Calculated properties

At the r2SCAN+rVV10 level, Fm-3m Ca(100) on Fm-3m TiN(100), fit 2 shows a work of separation of 1.08 J/m2, a shortest interatomic distance across the interface of 2.47 Å and a Φ(Ca) − Φ(TiN) of 0.00133 eV.
According to r2SCAN+rVV10, the Cu2O(111)–Cu(001) interface (remark: this method failed a lab check: a work of adhesion's change between two substrates) has a work of separation of 2.27 J/m2, an interfacial work of adhesion (bounded above by 2γ of the metal) of 2.27 J/m2 and a contact angle of 82.8 deg.